Simulation summary

Calculations on ordered PbHf₀.₅Ti₀.₅O₃ (No. 123) (pressure: 5 GPa) with LDA yield a mean atomic volume of 12.4 Å³ per atom.

Calculations on ordered Hf₀.₅Ti₀.₅WMo (No. 44) with PET-MAD-S 1.6 (machine-learned potential) yield a VRH shear modulus G of 77.87 GPa, a Young's modulus (Voigt–Reuss–Hill average) of 203.7 GPa, a Voigt-Reuss-Hill Poisson ratio ν_VRH of 0.308, a polycrystalline longitudinal elastic wave velocity vl of 4.749 km s⁻¹, a transverse acoustic velocity vT in polycrystalline form of 2.503 km s⁻¹ and a Debye temperature from elastic constants of 320.9 K.